- HfSTe (P3m1), sheet, 2 layers: rev-vdW-DF2 (remark: doubtful) work function 5.1 eV
- MnZnTe2 (R3m), neutral Te vacancy (next to 3 Mn and 1 Zn), 28-atom cell: HSEsol (remark: not the ground state) largest local magnetic moment (spin contribution) 4.534 Bohr magnetons
- CdAs₂ (I4₁22, no. 98): PBEsol lattice parameter a 7.950 Å, length of lattice vector c 4.665 Å, density 5.908 g/cm3, average distance from each atom to its closest neighbor 2.528 Å, mean bond length at the Cd site for 4-fold coordination 2.689 Å; vs observed: a = 7.954, c = 4.678 Å (tetragonal, 300 K), density 5.88 g/cm³ (tetragonal)
- monoclinic WP₂, arsenic at the phosphorus position (8-fold site), 1 in every 24 substituted: PBEsol substitution energy E_sub 0.6 eV
- In₆Au₄Rb (P6̄m2, no. 187), copper at the gold position (9-fold site), 25% Cu substitution: PBEsol density of states within about 0.4 eV of the Fermi energy 0.334 states/eV per atom
- BN (P6̄m2, no. 187), 2D sheet, 2 ML: rev-vdW-DF2 (remark: doubtful) conduction band minimum below the vacuum level 1.7 eV; vs observed: BN (cubic, F-43m): electron affinity -0.3 eV
- ordered Ge₀.₂₅Si₀.₇₅O₂ (Cmmm, no. 65), neutral oxygen-site vacancy (site 3 of 3), 24 atoms/cell: PBE0 calculated max. energy gap near EF 5.530 eV, calculated ε(lowest unoccupied) − ε(highest occupied) 5.530 eV
- SnSeTe, iodine at the selenium position in a sheet, 25% I substitution: PW91+SOC density of states within about 0.4 eV of the Fermi energy 0.342 states/eV per atom